PBEsol predicts that HfSc2SrO6 [Imm2] ((001) in-plane biaxial strain of +0.75%) has a longest center-to-vertex distance in the Hf coordination polyhedron of 2.084 Å and a (001) out-of-plane strain of -0.548 %. r2SCAN predicts that TiZr2Hf3N6 [C2/m] (uniaxial strain ∥ [001]: +2.4%) has a longest center-to-vertex distance in the Hf coordination polyhedron of 2.316 Å and a mean ε_trans of -0.609 %. PBE gives Ti2NbHfO8 [Pmmm] ((100) in-plane biaxial strain of -1%) a longest center-to-vertex distance in the Hf coordination polyhedron of 2.058 Å and a (100) out-of-plane strain of 0.759 %. r2SCAN gives HfSnSi2O8 [Imm2] ((001) in-plane biaxial strain of +0.8%) a longest center-to-vertex distance in the Hf coordination polyhedron of 2.059 Å and a (001) out-of-plane strain of -0.417 %. r2SCAN predicts that Hf3CN2 [C2/m] (-1% biaxial strain in the (001) plane) has a longest center-to-vertex distance in the Hf coordination polyhedron of 2.303 Å and a (001) out-of-plane strain of 0.470 %. LDA predicts that TiW2HfSi4 [Pmm2] has a longest center-to-vertex distance in the Hf coordination polyhedron of 2.969 Å. PBEsol predicts that Hf3NbO8 [C222] (uniaxial strain ∥ [100]: +0.8%) has a longest center-to-vertex distance in the Hf coordination polyhedron of 2.114 Å and a mean ε_trans of -0.352 %. PBE+D3(BJ) predicts that SnZrHf2S8 [P2/m] ((001) in-plane biaxial strain of +3.6%) has a longest center-to-vertex distance in the Hf coordination polyhedron of 2.582 Å and a (001) out-of-plane strain of -2.192 %. LDA gives ordered Hf0.5Zr0.5O2 [Pmmn] ((001) in-plane biaxial strain of +0.8%) a longest center-to-vertex distance in the Hf coordination polyhedron of 2.324 Å and a (001) out-of-plane strain of -0.330 %. r2SCAN predicts that ordered Hf0.8Ti0.2C [Immm] ((100) in-plane biaxial strain of +1.6%) has a longest center-to-vertex distance in the Hf coordination polyhedron of 2.329 Å and a (100) out-of-plane strain of -0.705 %. PBEsol gives Hf2BiKO6 [Amm2] a longest center-to-vertex distance in the Hf coordination polyhedron of 2.138 Å. PBEsol predicts that ordered Hf0.75Zr0.25O2 [P1] ((001) in-plane biaxial strain of +1.5%) has a longest center-to-vertex distance in the Hf coordination polyhedron of 2.245 Å and a (001) out-of-plane strain of -1.030 %.